Computed values

DFT (r2SCAN) gives α-Ga2O3 (R-3c) with Ce on 6.25% of the Ga sites (2.6×10²¹ cm⁻³) (periodic array of neutral dopants, at the undoped r2SCAN lattice) (remark: the same calculation in HSE06 missed its lab check; dopant states pin the Fermi level, so the carrier count is an estimate) an optical effective mass change with SOC relative to the value without SOC (undoped host, rigid bands, equal electron count) of 0.0 %.